Calculated properties

Ta₂Ca₂O₇ (space group No. 227), under 7.5 GPa
functional: DFT (r2SCAN)
softest optical mode frequency at q = 0 (negative if unstable): 57.18 cm-1
direction-averaged optical dielectric constant: 4.497
orientationally averaged refractive index in the long-wavelength limit: 2.120
birefringence Δn (n_e − n_o): 0.000

3R-NbS₂, (0001) plane strained biaxially by +1%, remaining dimensions unchanged
functional: HSE06+D3(BJ)
DOS within ~0.2 eV of E_F: 0.732 states/eV per atom
avg. Fermi velocity v_F: 2.863 10⁵ m/s
strain energy E_s: 2.957 meV per atom
mean in-plane stress σ_∥ (positive = tensile): 2.724 GPa

GaMoO₃ (space group No. 11)
functional: DFT (r2SCAN)
remark: not the ground state
formation energy from the elements: -1.76 eV atom⁻¹

Ag₂GeS₃ (space group No. 9)
functional: MGGAC
electron effective mass: 0.22 mₑ